Computed values

aqueous [Te(C4H2O6)(OH)4]²⁻ (octahedral, singlet, ligand bound by 2 alcohol O; ligand, in any protonation state: L-tartrate) was studied in ωB97M-V/SMD//B3LYP-D4 with no outer waters, where its Wiberg bond order from Te to the ligand's alcohol O equals 0.54, its lowest Wiberg bond order from Te to hydroxide equals 0.62 and its highest Wiberg bond order from Te to hydroxide equals 0.65.